Relaxed structures from a DFT study of Hf on Al's site next to Y on Al's site in AlN (P63mc)

They can include metastable forms, forms that only their symmetry keeps from distorting, and reference structures, such as a clean host or a free molecule. Many lattices were held, and may come from another functional. Learned potentials proposed many of the starting structures, and made any amorphous part.

A supercell with the defect (78 Al, 1 Hf, 80 N and 1 Y atoms, charge +1), relaxed in r2SCAN:
160
Lattice="-12.4285 0 0 6.2142 -5.3817 9.9579 -1.5536 13.4542 0" pbc="T T T"
Al -3.117 1.811 0.007
Al -9.28 1.874 0.013
Al -10.873 4.499 0.005
Al -7.748 4.506 0.007
Al -4.671 4.482 0.006
Al -1.565 4.504 0.006
Al -3.128 7.149 0.011
Al -9.308 7.158 0.012
Al -6.211 7.18 0.019
Al -7.755 9.857 0.003
Al -9.242 12.551 0.006
Al -6.22 12.555 0.005
N -10.648 -0.762 1.819
N -1.783 -0.763 1.806
N -1.558 9.589 1.803
N -7.726 -0.895 1.894
N -4.707 -0.888 1.897
N -9.287 1.843 1.9
N -6.218 1.8 1.895
N -3.14 1.84 1.898
N -0.001 1.788 1.892
N -10.868 4.471 1.903
N -7.757 4.507 1.912
N -4.679 4.486 1.91
N -1.554 4.476 1.901
N -3.136 7.112 1.911
N 0.026 7.118 1.893
N -9.317 7.17 1.915
N -6.215 7.185 1.922
N -10.882 9.865 1.894
N -7.766 9.862 1.911
N -4.654 9.872 1.909
Al -7.756 0.903 2.487
Al -4.671 0.907 2.485
Al -10.828 0.979 2.5
Al -1.608 0.954 2.487
Al -9.303 3.617 2.499
Al -6.22 3.585 2.492
Al -3.12 3.61 2.491
Al -0.001 3.593 2.492
Al -10.86 6.254 2.496
Al -7.76 6.289 2.511
Al -4.686 6.26 2.511
Al -1.551 6.262 2.485
Al -3.132 8.887 2.484
Al 0.018 8.888 2.482
Al -9.318 8.961 2.494
Al -6.212 8.969 2.507
Y -1.58 11.639 2.471
Al -10.79 11.66 2.5
Al -7.764 11.656 2.501
Al -4.734 11.682 2.488
N -9.326 -1.79 4.389
N -6.216 -1.789 4.393
N -3.102 -1.782 4.387
N -7.77 0.894 4.384
N -4.66 0.898 4.386
N -1.553 0.896 4.387
N 1.554 0.895 4.388
N -9.32 3.59 4.396
N -6.219 3.582 4.393
N -3.104 3.589 4.387
N 0 3.582 4.386
N -7.762 6.286 4.426
N -4.672 6.28 4.427
N -1.549 6.274 4.383
N 1.556 6.274 4.393
N -9.329 8.973 4.391
N -6.211 8.969 4.423
N -3.097 8.972 4.384
N -0.006 8.969 4.383
N -0.001 -1.795 4.647
Al -7.767 -0.891 4.986
Al -4.663 -0.891 4.983
Al -9.317 1.794 4.98
Al -6.215 1.786 4.976
Al -3.109 1.796 4.979
Al -0.003 1.793 4.985
Al -7.768 4.477 4.981
Al -4.66 4.466 4.968
Al -1.552 4.481 4.977
Al 1.55 4.479 4.976
Al -9.331 7.179 4.979
Al -6.216 7.179 5.019
Al -3.094 7.175 4.966
Al 0 7.171 4.974
Al -7.78 9.878 4.968
Al -4.642 9.881 4.968
Al 1.543 9.869 4.981
Al -1.577 -0.874 5.056
Al 1.576 -0.881 5.055
Al -1.55 9.836 5.057
N -6.232 -3.564 6.857
N -3.081 -3.565 6.863
N 0.003 -3.614 6.935
N 3.097 -3.579 6.877
N -7.774 -0.892 6.879
N -4.661 -0.897 6.88
N -1.568 -0.875 6.93
N 1.574 -0.883 6.93
N -6.215 1.781 6.873
N -3.103 1.789 6.876
N 0.001 1.792 6.882
N 3.103 1.784 6.871
N -7.773 4.468 6.885
N -4.652 4.455 6.857
N -1.551 4.481 6.876
N 1.547 4.479 6.868
N -9.337 7.182 6.882
N -3.085 7.182 6.858
N -0.001 7.179 6.865
N -6.215 7.179 7.002
Al -6.204 3.569 7.448
Al -7.827 6.245 7.447
Al -4.592 6.234 7.395
Al 1.531 6.267 7.449
Al 3.099 8.988 7.448
Al -6.212 9.058 7.397
Al -6.221 -1.771 7.466
Al -3.107 -1.774 7.486
Al 0.001 -1.791 7.458
Al 3.113 -1.79 7.49
Al -7.773 0.899 7.47
Al -4.656 0.897 7.468
Al -1.551 0.911 7.494
Al 1.552 0.904 7.492
Al -3.093 3.572 7.467
Al -0.001 3.583 7.472
Al 3.085 3.567 7.453
Al -1.539 6.273 7.46
Al -3.108 8.963 7.48
Al 0.008 8.96 7.487
N 4.663 -4.456 9.34
N -4.655 -4.279 9.292
N 3.062 3.542 9.341
N -6.191 3.574 9.339
N -4.491 6.181 9.291
N 1.509 6.26 9.336
N -1.568 -4.494 9.38
N 1.56 -4.489 9.381
N -0.002 -1.797 9.37
N 3.106 -1.785 9.381
N -6.227 -1.748 9.364
N -3.091 -1.748 9.377
N -4.65 0.9 9.366
N -1.54 0.909 9.386
N 1.539 0.89 9.383
N 4.653 0.909 9.371
N -3.078 3.556 9.369
N 0.001 3.581 9.373
N 4.527 6.198 9.4
N -1.524 6.265 9.356
Hf -6.159 7.212 9.771
Al 4.629 4.354 9.913
Al 2.989 7.214 9.915
Al 0.004 -3.583 9.956
Al -6.251 -3.515 9.952
Al -6.207 1.775 9.955
Al -4.622 4.417 9.952
Al 1.545 4.478 9.953
